amorphous In-Ga-Zn-O (In:Ga:Zn = 4:2:3), Zn atom (bonded to 4 O; 2.33 Å from the defect) at an O vacancy with one H 3.4 Å away (charge -1; as H on metal; the missing O was bonded to 1 In, 1 Ga and 2 Zn; the metals nearest to the vacant site are In at 1.4 Å, In at 2.1 Å, In at 2.1 Å, Zn at 3.0 Å and Ga at 3.4 Å) by r²SCAN (remark: not checked against measurements; a learned potential made the glass; metals trap two of the electrons, and in HSE06 such forms are almost never as stable as charge +1; without the cell's charged background, about 0.2 eV higher per unit of positive charge; with the core hole its sign may differ) -> initial-state zinc 1s core-electron binding energy minus its mean value in the film without defects 0.03 eV, Zn 1s binding energy shift in the initial-state approximation, relative to the same atom without the defect 0.13 eV
cleavage of HCHO* into CH2* + O* on a D0₂₃ ZrAl3(110) slab terminated by Al by optB88-vdW//rev-vdW-DF2 (remark: the same calculation in rev-vdW-DF2 missed its lab check) -> activation energy from the adsorbed reactant 0.57 eV, apparent activation barrier, referenced to the gas-phase reactant -1.37 eV
a-GaZnO (Ga:Zn = 1:5), Zn atom (bonded to 3 O; 3.62 Å from the defect) at an O vacancy (charge +2; the missing O was bonded to 4 Zn; nearest metals Zn at 1.6 Å, Zn at 1.9 Å, Zn at 2.2 Å, Zn at 2.5 Å and Zn at 3.1 Å) by LAK on r²SCAN geometries (remark: such values missed their lab check; a learned potential made the glass; includes a lasting rearrangement of the glass) -> zinc-67 quadrupolar coupling C_Q 55.2 MHz
β-Si3N4(0001) with 6.0 NH2 and 6.0 NH per nm², band of the antisymmetric Si-N stretch of NH bonded to two Si (one mode per cell) at the reacting site after the step N-H* + SiH3(NiPr2) → N-SiH3* + HNiPr2, 1.5 nm² cell by r²SCAN+rVV10 (remark: such values missed their lab check in r2SCAN+rVV10; the product may have lower forms) -> vibrational frequency in the harmonic approximation 967 1/cm
IrAl (Pm-3m), gold diffusion by exchange with a vacancy, Ir-site substitutional–vacancy pair, vacancy also on the Ir site by PBEsol on r²SCAN geometries (remark: not checked against measurements; an upper bound; activation energies built on it missed their lab check) -> migration barrier in all three dimensions 4.48 eV, highest transition-state energy among the impurity hops, referenced to the ground-state impurity–vacancy complex 2.45 eV
amorphous InGaZn4O7 with an amorphous HfO2 overlayer, added N atom (bonded to 1 O at 1.51 Å, 1 Ga at 1.93 Å, 1 Zn at 2.14 Å and 1 Hf at 2.34 Å; 0.2 Å into the amorphous HfO2 from the interface) at an O vacancy with added N (charge +1; 0.2 Å into the amorphous HfO2 from the interface) in a stack by r²SCAN ΔSCF on HSE06 geometries (remark: atoms' shifts narrowly missed their lab check; one small model of the interface) -> core-level N 1s binding energy (on a scale that puts the mean O 1s line of the amorphous HfO2 at 531 eV, calibrated to one measured line of each element) 399.68 eV
reaction MoH2(cyclo[CCHCHCHCH])(Cp)* → MoH2(Cp)* + cyclo[CCHCHCHCH]* on Si-terminated hexagonal MoSi2(10-11) by rev-vdW-DF2 (remark: this method missed its lab check) -> activation energy from the adsorbed reactant 0.29 eV
adsorbate-free InP(110), neutral Bi atom on P's site, surface cell area 1.47 nm² by RPBE//r²SCAN+rVV10 (remark: r2SCAN+rVV10 missed its lab check) -> surface segregation energy referenced to layer 6, negative if favored -1.19 eV, segregation energy, 6th atomic layer → 2nd atomic layer (negative = favourable) -0.18 eV, E(layer 3) − E(layer 6) -0.19 eV, E_seg(6→4), negative = favourable -0.02 eV
a single Ge adatom on bare RuAl(110) by transition-state theory on RPBE with rev-vdW-DF2's prefactor (remark: the same calculation in r2SCAN+rVV10 missed its lab check on barriers) -> adatom hop rate per path along the second-easiest diffusion direction at 25 °C 0.0062 s⁻¹, adatom hop rate per path along the second-easiest diffusion direction at 100 °C 6.7 s⁻¹, adatom hop rate per path along the second-easiest diffusion direction at 250 °C 19000 s⁻¹, adatom hop rate per path along the second-easiest diffusion direction at 400 °C 1.6e+06 s⁻¹
thermal atomic layer deposition of Cu on Cu(111) using [CuI]3, O2 and NH3, pulsed in that order, doses: 10 Pa for 2 s then 100 Pa for 10 s then 100 Pa for 10 s, with 5 s purges by a mean-field microkinetic model on rev-vdW-DF2 (worse than guessing on published processes) (remark: this model missed its lab check; growth may be false or begin too cold, as the functionals may put it too far downhill; saturation is unsure, as dense layers rebuild the surface; no growth of Cu, with solid CuO favoured; growth may be false, as a reactant would probably just condense) -> net growth per cycle (GPC) of Cu at 100 °C 0.00 atoms/nm²
initially bare α-Al2O3(1-102) slab carrying 12.3 adsorbed HF per nm², surface unit cell of 1.22 nm² by HSE06//r²SCAN+rVV10 (remark: a rebuilt layer, which a real surface needn't reach) -> valence band edge of the top half of the slab, referenced to the vacuum level -8.97 eV, lowest unoccupied eigenvalue of the upper half of the slab, aligned to the vacuum level -1.76 eV
interstitial O atom in the subsurface layers of the Co/Si-terminated CoSi2(110) slab, least strongly bound atom of the O adlayer (4.9 nm⁻², 4 per cell), lowest-energy site at a depth of 2.15 to 4.3 Å, other adatoms remaining on the surface by BEEF-vdW on rescaled rev-vdW-DF2 geometries (remark: the same calculation in rev-vdW-DF2 missed its lab check on pure metals) -> energy with respect to surface-adsorbed O 2.42 eV
amorphous In-Ga-Zn-O (In:Ga:Zn = 2:1:2), O atom (bonded to 1 In and 3 Zn at 1.95 to 2.22 Å), defect-free, melt-quenched sample 5 by r²SCAN with semicore states (remark: such values missed their lab check; a learned potential made the glass) -> ¹⁷O quadrupolar coupling constant C_Q -1.40 MHz
*SiH3N(CH3)2 decomposition to *N(CH3)2 + *SiH3 over the Si-terminated (10-12) facet of NbSi2 already covered by 9.1 Cl adatoms per nm², 1.53 nm² surface supercell by harmonic transition-state theory on RPBE//rev-vdW-DF2 (remark: the layer has a lower arrangement that the search missed; the surface itself rearranges; the layer rearranges into a higher form than its reference, and a lower one may exist; the search may have missed a lower arrangement of the layer; may include a further rebuilding of the surface; may be too fast, as any rise to the separated fragments isn't counted) -> log10 of the reactive sticking probability at 300 °C, assuming no blocking by the layer -27.7
the gas-phase protolysis Ta(CH3)3Cl2 + HCOOH → Ta(HCOO)(CH3)2Cl2 + CH4 by transition-state theory with Eckart tunneling on r²SCAN-D4//ωB97X-D3(BJ) (remark: the same calculation in ωB97M-V missed its lab check on rates) -> base-10 logarithm of the limiting high-pressure rate constant k∞ in cm³ molecule⁻¹ s⁻¹ at 100 °C -16.0, base-10 logarithm of the limiting high-pressure rate constant k∞ in cm³ molecule⁻¹ s⁻¹ at 200 °C -15.9, base-10 logarithm of the limiting high-pressure rate constant k∞ in cm³ molecule⁻¹ s⁻¹ at 300 °C -15.7, base-10 logarithm of the limiting high-pressure rate constant k∞ in cm³ molecule⁻¹ s⁻¹ at 400 °C -15.6
AlN(10-10), with one OH on each top Al and one H on each top N, etch step *Al + *NH + HCl(g) + H2O(g) → *Al-Cl + *NH-H + H2O(g) (HCl splitting its H-Cl bond over Al and NH, with H2O as the proton's relay), 0.93 nm² cell by r²SCAN+rVV10 (remark: not checked against measurements; a higher saddle may lie on the way; a lower path may exist; the saddle covers only a later part of the step; the saddle covers only part of the step; the surface is metastable, as it has a lower form) -> activation energy of the reverse reaction starting from the adsorbed products 0.14 eV
dimerized Si(100) (2×1) with a monolayer of Cl, one on each dimer atom, surface Si atom (bonded to 3 Si, and to O of the adsorbate; 1.9 Å below the adsorbate-free surface's top heavy atom) beside reacted BuPO3H2 (bonded to the surface, from which Cl came loose), 0.42 nm⁻² coverage by r²SCAN on r²SCAN+rVV10 geometries (remark: other products may be lower) -> ground-state Bader charge of Si 0.74 e, Bader charge of Si with the core hole (hole charge included) -0.30 e
monoclinic hafnium(IV) oxide, complex formed by indium incorporated on the hafnium sublattice and aluminum incorporated on the hafnium sublattice, charge -2, atom: O with 1 Al at 1.86 Å, 1 Hf at 2.08 Å and 1 In at 2.16 Å, 1.9 Å from the defect by PBEsol ΔSCF on r²SCAN geometries (remark: such values missed their lab check) -> O 1s core-level shift relative to the same site in the perfect crystal -0.88 eV, O 1s core-level binding energy shift relative to the average over O sites in the perfect crystal -1.11 eV
the aqueous cleavage of the Ge-O bond of Ge(OGeH3)2(OH)-OGeH3 (a cluster model of GeO2) by HF, 3 further explicit waters, etchant at 1 mol/L, associative path by ωB97M-V/SMD//B3LYP-D4 (remark: this method missed its lab check) -> E_elec(RC) rel. to isolated reactants -43.4 kJ/mol, ΔE_elec of TS1 (Ge-F formation) vs. separated reactants -17.1 kJ/mol, electronic energy of INT1 (adduct) relative to the isolated reactants -43.8 kJ/mol, electronic energy ΔE of the second TS (transfer of H) measured from the separated reactants -37.6 kJ/mol, INT2 (adduct) electronic energy relative to infinitely separated reactants -62.6 kJ/mol, electronic energy of INT3 (adduct) relative to the separated reactants -61.8 kJ/mol
aluminium antimonide (F-43m), carbon incorporated on the aluminum sublattice, BTE-RTA, T = 300 K, q = -1, n_def = 1e20 cm⁻³, carrier-phonon scattering not included by PBEsol (partly with r²SCAN force constants) + T-matrix and Boltzmann transport (remark: the same calculation in r2SCAN missed its lab check on dopants that give free carriers; the defect's scattering is probably a little low; from a small supercell, whose images affect the defect strongly) -> cut-off frequency below which phonon modes account for 50% of the lattice heat conduction 1.2 THz, phonon mean free path (MFP) at which cumulative κ reaches 50% of the total 300 nm
bare InAs(110), band of the rock of CH3 bonded to N (the higher in wavenumber of 2 such; one mode per cell) at the reacting site after the step SiMe3(NMe2) → SiMe3* + NMe2*, 1.6 nm² cell by rev-vdW-DF2 (remark: not checked against measurements; the product may have lower forms) -> infrared band strength per cell for out-of-plane polarisation 0.0 km/mol
reaction TaCp(CO)4* → TaCp(CO)3* + CO* on N-terminated ε-TaN(10-11) by RPBE//rev-vdW-DF2 -> activation energy from the adsorbed reactant 0.33 eV, apparent activation barrier, referenced to the gas-phase reactant -0.86 eV
MoO2I2(ads) → MoO2I(ads) + I(ads) on the Mo(111) surface by RPBE//rev-vdW-DF2 (remark: a bond is so stretched that an adsorbate may be little more than its pieces; it probably has a faster way to split) -> activation energy from the adsorbed reactant 0.50 eV
Ni2Si (Pnma), randomly placed F atoms on Ni sites, 6.2 per 100 lattice sites, or 9% of the Ni sites by r²SCAN on PBEsol geometries (remark: many defects may have changed form on relaxing) -> approximate Si share of the projected DOS at the Fermi level 8 %, approximate Ni share of the projected DOS at the Fermi level 91 %, approximate F share of the projected DOS at the Fermi level 1 %